1. rhombohedral Ta6Al7 [No. 166]: r²SCAN shear modulus 103 GPa, Young's modulus 257 GPa, Poisson ratio 0.25, density 10.1 g/cm³, hydrostatic bulk modulus 171 GPa, universal anisotropy index 0.09